DFT results

Formula & Space group & Functional & Result \\
\hline
cubic ordered Cd$_{0.125}$Zn$_{0.875}$Se & #216 & r2SCAN with independent particles and HSE06's gap & polarization anisotropy of the absorption onset 0.00 eV; IPA optical dielectric constant 6.10 \\
Ba3Nb2O7 & I4/mmm & r2SCAN & ΔH$_f$ -3.1 eV/atom \\